TiWMn<sub>4</sub> (space group P-3m1) by GGA-PBEsol -> elastic constant C33 441.7 GPa, elastic constant C44 92.19 GPa, Poisson's ratio (Hill average) 0.344, longitudinal speed of sound in a polycrystal 6.297 km/s, transverse speed of sound in a polycrystal 3.068 km/s, elastic Debye temperature 447.2 K
Sr<sub>3</sub>MgFe<sub>2</sub>O<sub>9</sub> (space group P-3m1), using the Ba<sub>3</sub>MgFe<sub>2</sub>O<sub>9</sub> cell parameters by r²SCAN -> net moment 0.00 μB/atom
TiRhCoTl (space group I-4m2), using the TiRhCoCd cell parameters by r²SCAN -> Poisson's ratio (Hill average) 0.364, longitudinal speed of sound in a polycrystal 5.107 km/s, transverse speed of sound in a polycrystal 2.360 km/s, elastic Debye temperature 325.3 K
SiC (space group P3m1), [11-20], [0001] shear strain component = +0.75% by GFN1-xTB (tight binding) -> hole mass (harmonic mean over directions) 0.939 m_e, energy relative to the unstrained cell 0.230 meV/atom, shear stress 0.865 GPa; vs experiment: SiC (6H, P63mc): hole mass = 1 m_e (p-type, Hall measurements)
Nb<sub>3</sub>Ir<sub>2</sub> (space group P4/mmm) by SOGGA11 -> energy of formation -0.44 eV/atom
ZrVN<sub>2</sub> (space group P3m1), +2% biaxial (0001) strain at constant perpendicular cell length by r²SCAN -> density of states within about 0.4 eV of the Fermi level 0.594 states/eV per atom, energy relative to the unstrained cell 14.65 meV/atom, mean in-plane stress, positive in tension 10.97 GPa
PuGe<sub>2</sub> (space group C2/c), +1.5% uniaxial deformation along [001] by r²SCAN -> density of states within about 0.4 eV of the Fermi level 1.003 states/eV per atom, largest spin moment on one atom 5.078 μB, energy relative to the unstrained cell 1.010 meV/atom, uniaxial stress, positive in tension 0.954 GPa
alpha-MoO<sub>3</sub> (space group Pnma), (010) biaxial strain, ε = +0.8% by r2SCAN+rVV10 -> energy relative to the unstrained cell 0.306 meV/atom, mean in-plane stress, positive in tension 0.892 GPa